Simulation summary

In2Ga4Te3Se3 (space group Cm), sheet, 1 layer
functional: MACE-MPA-0+D3(BJ) (machine-learned potential)
cleavage energy: 0.3 J/m²

Ge2 Sb1 Ti5 (space group I4/mcm, no. 140)
functional: LDA
density of states within about 0.4 eV of the Fermi level: 1.053 states/eV per atom

Ge4 In1 La2 Pt3 (space group P-4m2, no. 115), neutral germanium-on-platinum antisite (5-fold site), 30-atom host supercell, chemical potentials taken from the elemental phases
functional: r2SCAN
formation energy: 2.1 eV

strontium tungsten oxide (SrWO4) (space group C2/c, no. 15), gallium replacing tungsten, substitution level 1/4
functional: B1WC
computed widest gap near the Fermi level: 3.478 eV
computed gap between filled and empty levels: 0.754 eV
net spin moment of the cell: 3 μB
largest spin moment on one atom: 0.645 μB

N2 Nb1 Y1 (11-20) (space group P63/mmc, no. 194), 6.3 Å thin film
functional: r2SCAN
surface energy: 2.4 J/m²

FeIr3Zn2 (space group Cmmm), (010) surface, 19.0 Å film
functional: r2SCAN
density of states within about 0.2 eV of the Fermi level: 0.531 states/eV per atom
spin polarisation near the Fermi level: 2.21 %
largest spin moment on one atom: 3.404 μB

Ag2 Cd1 S2 Se2 Si1 (space group Fmm2, no. 42)
functional: r2SCAN+rVV10
formation energy: -0.5 eV per atom

HfTa2Mn3 (space group P4/mmm), (110) surface, 8.6 Å film
functional: r2SCAN+rVV10
spin polarisation near the Fermi level: -49.56 %
largest spin moment on one atom: 3.052 μB